Calculated properties

[r2SCAN+U] FeZrSbO6 (space group P312): O quadrupolar coupling magnitude = 4.49 MHz, highest pure quadrupole resonance frequency of oxygen = 1.20 MHz